Cs2NaScP2 in Ibam, #72 | r2SCAN+rVV10 | rms displacement u_rms of Cs along [100] at T = 298 K: 0.154 Å | square root of the b-axis mean-square displacement of Cs at 298 K: 0.138 Å | root-mean-square displacement of cesium along the c axis at 298 K: 0.154 Å | rms displacement u_rms of Na along [100] at T = 298 K: 0.121 Å | square root of the b-axis mean-square displacement of Na at 298 K: 0.150 Å | root-mean-square displacement of sodium along the c axis at 298 K: 0.135 Å